First-principles data

Calculations on a pair made of a substitutional Ga dopant and Fe in an interstitial position (Ga_Si–Feᵢ) in Si (charge +1, spin 2, about Cs symmetry, nucleus: Si with 4 Si at 2.35 to 2.42 Å and 1 Fe at 2.46 Å, 2.46 Å from the atom with the most spin, mean of 2 alike) with PBEsol on HSE06 geometries yield a N↑ − N↓ in the atom's Voronoi cell of 0.072 electrons.
Calculations on Mo on Hf's site in monoclinic HfO2 (P21/c) (charge -2, spin 1, about C1 symmetry, nucleus: Hf with 7 O at 2.03 to 2.25 Å, 3.16 Å from the atom with the most spin) with HSE06 (remark: this charge is never the stable one) yield a N↑ − N↓ in the atom's Voronoi cell of -0.004 electrons, a local s-channel spin population (PAW-sphere projection) of 0.001 electrons and a d-orbital spin population in the atom's PAW sphere of -0.006 electrons.
Calculations on C in an interstitial position (Cᵢ) in β-N₄Si₃ (P6₃/m) (charge +3, spin 1/2, about Cs symmetry, nucleus: Si with 4 N at 1.72 to 1.75 Å, 4.32 Å from the atom with the most spin) with PBEsol on HSE06 geometries yield a N↑ − N↓ in the atom's Voronoi cell of 0.007 electrons.
Calculations on a pair made of an O atom occupying a C lattice site and an O atom occupying a C lattice site (O_C–O_C) in 4H-CSi (P6₃mc) (4H polytype, charge -1, spin 1/2, on the hexagonal site of C and the hexagonal site of C, about C1 symmetry, nucleus: Si with 1 O at 1.67 Å, 2 C at 1.87 to 1.88 Å and 1 Si at 2.35 Å, 2.92 Å from the atom with the most spin) with DD-PBE0 on HSE06 geometries yield a N↑ − N↓ in the atom's Voronoi cell of 0.053 electrons.
Calculations on a pair made of a C atom occupying an O lattice site and a Sn atom occupying a Si lattice site (C_O–Sn_Si) in quartz (O₂Si) (P3₂21) (charge -1, spin 1/2, about C1 symmetry, nucleus: Si with 3 O at 1.62 to 1.65 Å and 1 C at 1.78 Å, 1.78 Å from the atom with the most spin) with PBEsol on HSE06 geometries yield a N↑ − N↓ in the atom's Voronoi cell of 0.040 electrons.